Formula & Case & Method & Remark & Thermodynamic energy threshold E_thr at 0 K [eV] \\
\hline
gas-phase ion-pair process e⁻ + GaCl(OH)2 → GaCl(OH)⁺ + OH⁻ + e⁻ & - & PBE0-D3(BJ)//ωB97X-D3(BJ) & not checked against measurements & 10.54 \\
gas-phase dissociative ionization e⁻ + Sn(OMe) → Sn + OCH3⁺ (rearranged) + 2 e⁻ & - & PBE0-D3(BJ)//ωB97X-D3(BJ) & not checked against measurements; an atom's spin-orbit lowering may be too small & 10.36 \\
gas-phase ion-pair dissociation e⁻ + RhF2(NH2) → RhF(NH2)⁺ + F⁻ + e⁻ & - & r2SCAN-D4//ωB97X-D3(BJ) & not checked against measurements; a ground state's spin is unsure & 9.39 \\
electron-impact cracking of CrCl2 gas to CrCl⁺ + Cl + 2e⁻ & - & ωB97M-V//ωB97X-D3(BJ) & not checked against measurements & 12.01 \\
gas-phase dissociative electron attachment e⁻ + ZrF4(PMe3) → ZrF4⁻ + PMe3 & - & B2GP-PLYP-D3(BJ)//ωB97X-D3(BJ) & not checked against measurements & 0.41 \\
the gas-phase dissociative electron attachment e⁻ + MoF5 → MoF4⁻ + F & - & B2GP-PLYP-D3(BJ)//ωB97X-D3(BJ) & not checked against measurements & 1.61 \\
the gas-phase dissociative ionization e⁻ + Ta(OH)4 → Ta(OH)3 + OH⁺ + 2 e⁻ & - & CCSD(T)//ωB97X-D3(BJ) & not checked against measurements & 17.25 \\
reaction SFBr(g) + e⁻ → SF(g) + Br⁻(g) & - & CCSD(T)//ωB97X-D3(BJ) & not checked against measurements & -1.03 \\
gas-phase ion-pair dissociation e⁻ + CBr2I2 → CBr2I⁺ + I⁻ + e⁻ & - & CCSD(T)//ωB97X-D3(BJ) & not checked against measurements & 6.37 \\
the gas-phase ion-pair formation e⁻ + PO2H → P(O)H⁺ + O⁻ + e⁻ & - & PBE0-D3(BJ)//ωB97X-D3(BJ) & not checked against measurements & 14.62 \\
gas-phase dissociative electron attachment e⁻ + AlCl(NEt2) → Al(NEt2) + Cl⁻ & - & PBE0-D3(BJ)//ωB97X-D3(BJ) & not checked against measurements & -0.09 \\
gas-phase ion-pair formation e⁻ + MoF5(NHtBu) → MoF5⁻ + NHtBu⁺ (rearranged) + e⁻ & - & ωB97M-V//ωB97X-D3(BJ) & not checked against measurements; far from the other functionals & 3.55 \\
gas-phase dissociative electron attachment e⁻ + Hf(NMe2)2 → Hf(NMe2) + NMe2⁻ & - & B2GP-PLYP-D3(BJ)//ωB97X-D3(BJ) & not checked against measurements & 3.55 \\
dissociative electron attachment to gas-phase CH2FCH2 forming CH2⁻ and CH2F & parent molecule: 2-fluoroethyl radical & ωB97M-V//ωB97X-D3(BJ) & not checked against measurements & 3.65 \\
gas-phase dissociative ionization e⁻ + GeCl3(OtBu) → GeCl3⁺ + OtBu + 2 e⁻ & - & B2GP-PLYP-D3(BJ)//ωB97X-D3(BJ) & not checked against measurements & 12.28 \\
the gas-phase dissociative electron attachment e⁻ + ZrF2(NMe2)2 → ZrF2(NMe2) + NMe2⁻ & - & ωB97M-V//ωB97X-D3(BJ) & not checked against measurements & 3.28 \\
ionizing collision of an electron with a free SnH2Cl molecule producing SnH2 + Cl⁺ + 2e & - & r2SCAN-D4//ωB97X-D3(BJ) & not checked against measurements & 16.07 \\
gas-phase dissociative ionization e⁻ + Al(O)Me → AlMe + O⁺ + 2 e⁻ & - & r2SCAN-D4//ωB97X-D3(BJ) & not checked against measurements & 19.11 \\
gas-phase dissociative electron attachment e⁻ + InHMeCl → InMeCl + H⁻ & - & B2GP-PLYP-D3(BJ)//ωB97X-D3(BJ) & not checked against measurements & 2.27 \\
reaction NiHCl(g) + e⁻ → NiCl(g) + H⁻(g) & - & B2GP-PLYP-D3(BJ)//ωB97X-D3(BJ) & not checked against measurements; spin-contaminated; an electronic state is unsure & 2.38 \\
Cl-loss channel forming CClI⁻ in DEA to gaseous CCl2I & - & r2SCAN-D4//ωB97X-D3(BJ) & not checked against measurements & 1.03 \\
dissociative electron capture by gaseous C3F3 to form the CF2C⁻ anion and neutral CF & parent molecule: trifluoropropargyl radical & CCSD(T)//ωB97X-D3(BJ) & not checked against measurements & 2.90 \\
electron-impact polar dissociation of ScBr gas to Br⁻ + Sc⁺ & - & B2GP-PLYP-D3(BJ)//ωB97X-D3(BJ) & not checked against measurements; a ground state's spin is unsure & 7.05 \\
gas-phase ion-pair formation e⁻ + GeMe2(NH2) → GeMe(NH2)⁺ + CH3⁻ + e⁻ & - & ωB97M-V//ωB97X-D3(BJ) & not checked against measurements & 9.54 \\